{"formula": "SiCl₃ on Ni-terminated δ-Ni₂Si(100) (b < a < c setting) with 1.9 PF₃ nm⁻² preadsorbed", "case": "supercell area of 1.05 nm²", "xc": "rev-vdW-DF2", "shortest bond from adsorbate Si to surface Ni [Å]": 2.19, "shortest bond from adsorbate Cl to surface Ni [Å]": 2.32, "longest Cl-Si bond length within the adsorbate [Å]": 2.20}
{"formula": "SiH₃F on the Ni/Si-terminated NiSi(010) surface (b < a < c setting)", "xc": "rev-vdW-DF2", "shortest bond from adsorbate Si to surface Ni [Å]": 2.28, "shortest bond from adsorbate H to surface Ni [Å]": 1.60, "F-Si bond length within the adsorbate [Å]": 1.62, "longest Si-H bond length within the adsorbate [Å]": 1.71}